Simulation summary

| formula | space group | method | lowest ω_opt(Γ) (< 0 if imaginary) [1/cm] |
|---|---|---|---|
| CdSnPAs | I212121 | N12 | 53.21 |
| SrGe2Te3 | P-3m1 | r2SCAN meta-GGA | -64.65 |